DFT results

## clean TiN(100), O atom (bonded to S, and to Ti of the surface; one of 2 alike) of intact adsorbed SO2, coverage 0.86 × 10¹⁴ cm⁻²
r2SCAN+rVV10 results
bond distance R(O–S): 1.60 Å
distance from adsorbate O to the bonded surface Ti atom: 2.03 Å
height h above the top non-H atom of the adsorbate-free slab: 2.0 Å